First-principles data

the reaction 3 MoO2F2(g) + 4 CO(g) → Mo(s) + 2 MoOF3(g) + 4 CO2(g) / r²SCAN+rVV10//rev-vdW-DF2 (remark: this method missed its lab check, putting depositions too far uphill) / reaction energy (electronic) -2.23 eV / Gibbs reaction energy at 200 °C, all gases at 1 bar each -1.18 eV / Gibbs reaction energy at 300 °C, all gases at 1 bar each -1.01 eV / Gibbs reaction energy at 400 °C, all gases at 1 bar each -0.85 eV
reaction RuCp2(g) + 10 NH3(g) → Ru(s) + 10 HCN(g) + 15 H2(g) / rev-vdW-DF2 (remark: this method missed its lab check, putting depositions too far uphill) / reaction energy (electronic) 20.14 eV / Gibbs reaction energy at 200 °C, all gases at 1 bar each 7.54 eV / Gibbs reaction energy at 300 °C, all gases at 1 bar each 5.63 eV / Gibbs reaction energy at 400 °C, all gases at 1 bar each 3.69 eV
reaction RhF6(g) + 3 [AlH(CH3)2]2(g) → Rh(s) + 1/2 Al(CH3)3(g) + 5 Al(CH3)2F(g) + 1/2 Al(CH3)F2(g) + 3 H2(g) / optB88-vdW//rev-vdW-DF2 (remark: this method missed its lab check, putting depositions too far uphill) / reaction energy (electronic) -13.83 eV / Gibbs reaction energy at 200 °C, all gases at 1 bar each -17.82 eV / Gibbs reaction energy at 300 °C, all gases at 1 bar each -18.59 eV / Gibbs reaction energy at 400 °C, all gases at 1 bar each -19.37 eV
reaction Ir(EtCp)(chd)(g) + 69/4 O2(g) → Ir(s) + 13 CO2(g) + 17/2 H2O(g), chd: 1,3-cyclohexadiene / optB88-vdW//rev-vdW-DF2 (remark: this method missed its lab check, putting depositions too far uphill) / reaction energy (electronic) -72.14 eV / Gibbs reaction energy at 200 °C, all gases at 1 bar each -73.71 eV / Gibbs reaction energy at 300 °C, all gases at 1 bar each -74.13 eV / Gibbs reaction energy at 400 °C, all gases at 1 bar each -74.55 eV